Computed values

r2SCAN+D4 run on RbBe2F5 (C2, monoclinic) finished: electron effective mass = 0.58 m0
DFT-PBEsol run on ordered CsK0.5Rb0.5PtC2 (Cm, monoclinic) (remark: doubtful) finished: electron effective mass = 0.32 m0
DFT (LDA) run on ZnAsP (I212121, orthorhombic) finished: electron effective mass = 0.20 m0
optB88-vdW run on ordered Na0.5Li1.5BeS2 (Cm, monoclinic) (remark: doubtful) finished: electron effective mass = 0.77 m0
DFT-PBEsol run on B5P2As2Sb (Imm2, orthorhombic) finished: electron effective mass = 0.31 m0
DFT-r2SCAN run on La2OTe2 (Ibam, orthorhombic) finished: electron effective mass = 0.39 m0
WC run on SrCaRuH6 (F-43m) finished: electron effective mass = 0.67 m0
vdW-DF3-opt1 run on CsMg4PAs2 (P4/mmm, tetragonal) finished: electron effective mass = 0.34 m0